β-sodium disulfide, +3% isotropic strain within the (0001) plane
functional: PBE+D3(BJ)
remark: doubtful
hole conductivity effective mass (directional harmonic mean): 0.977 m0

rhombohedral BiAlO$_{3}$, ε_[0001] = +2.4%, uniaxial
functional: PBEsol
V/N: 11 A^3/atom